First-principles data

antipolar orthorhombic (Pbca) HfO2 with Al on 6.25% of the cation sites and Nb on 6.25% of the cation sites, clamped to the polar phase's (001) plane at +2% biaxial strain, in its own lowest orientation, one quasi-random Hf28Al2Nb2O64 cell
functional: PBEsol
remark: not checked against measurements
calculated energy band gap (counting any defect levels): 3.06 eV

O vacancy plus H close to the interface between Al$_2$O$_3$ and the (0001) face of GaN, 4.8 Å into amorphous Al$_2$O$_3$ from interface 1 (Ga face, (0001), of GaN)
functional: HISS
remark: one site in one model; one charge is only metastable; the glass itself may hold the carrier; the same calculation in HSE06 missed its lab check
(+1/0) charge transition level above the VBM of GaN: 4.38 eV